Crystal  Space group  Case  Theory  Remark  Result
ScRu4Sn3  I4/mmm  As substituting for Sn (site 2 of 2), 1 in 12  PBEsol  doubtful  substitution energy 0.4 eV
ordered In$_{0.75}$Ga$_{0.25}$P  I-42m, no. 121  (100) facet, 11.5 Å thick film  HSE06  -  electron affinity χ 3.8 eV
B2 DyAl  -  (110) facet, 5.0 Å thick film  PBEsol  doubtful  avg. NN distance r$_{NN}$ 3.080 Å; shortest interatomic distance 3.080 Å
ScHf5C6  C2/m  Zr substituting for Hf (site 1 of 3), 1 in 20  PBEsol  -  near-Fermi-level density of states (DOS, window half-width ≈ 0.4 eV) 0.223 states/eV per atom
ScIn$_{2}$Se$_{4}$  R-3m, no. 166  2D slab, number of layers: 1  BEEF-vdW  -  near-Fermi-level density of states (DOS, window half-width ≈ 0.2 eV) 0.620 states/eV per atom
Sc$_{3}$O  R-3c, no. 167  La on the Sc site, 1 out of 24  PBEsol  -  substitution energy 0.8 eV
Mn$_{5}$Fe$_{7}$Pd$_{2}$Ni$_{2}$  Pm, no. 6  -  PBEsol  doubtful  near-Fermi-level density of states (DOS, window half-width ≈ 0.4 eV) 1.090 states/eV per atom; spin polarization near the Fermi level -9.46 %; largest atomic spin magnetic moment 2.685 μ_B
Pt$_{3}$Au$_{2}$Cu$_{4}$  C2/m, no. 12  -  rev-vdW-DF2  -  computed band-gap energy 0.0 eV
MnCl4  C2/c  -  DD-RSH-CAM  -  computed largest eigenvalue gap in the neighborhood of the Fermi level 1.876 eV; computed E$_{LUMO}$ − E$_{HOMO}$ 1.876 eV; largest atomic spin magnetic moment 3.600 μ_B
Sc$_{4}$Pd$_{2}$NiZn  R-3m, no. 166  -  optPBE-vdW  doubtful: it includes the strain energy of another functional's geometry  formation energy per atom -0.7 eV/atom
RuPtNi$_{2}$Al$_{2}$  P4mm, no. 99  (110) facet, 3.9 Å thick film  PBEsol  -  near-Fermi-level density of states (DOS, window half-width ≈ 0.2 eV) 0.805 states/eV per atom
HfPdGa  P-62c  In substituting for Pd (10-fold site), 1 in 12  r2SCAN  -  near-Fermi-level density of states (DOS, window half-width ≈ 0.4 eV) 0.353 states/eV per atom
ZrMnRh$_{2}$  P4/mmm, no. 123  neutral vacancy on the Zr sublattice, 32-site supercell  r2SCAN+rVV10  not the ground state  near-Fermi-level density of states (DOS, window half-width ≈ 0.4 eV) 0.363 states/eV per atom; spin polarization near the Fermi level 4.49 %; net spin magnetisation per cell 38.62 μ_B; largest atomic spin magnetic moment 4.189 μ_B
Fe$_{2}$Pd$_{3}$Ni  C2/m, no. 12  (100) facet, 11.8 Å thick film  HSE06  -  net magnetic moment μ 1.4 μB/atom
ordered Si$_{0.5}$Ge$_{0.3125}$Sn$_{0.1875}$  P3m1, no. 156  -  r2SCAN  -  computed E$_{LUMO}$ − E$_{HOMO}$ 0.000 eV
Zr$_{2}$Fe$_{3}$Rh  P6$_{3}$/mmc, no. 194  -  PBEsol+DMFT  -  largest paramagnetic-state d-shell local moment at long times 0.766 μ_B; maximum instantaneous local moment of a d shell 1.977 μ_B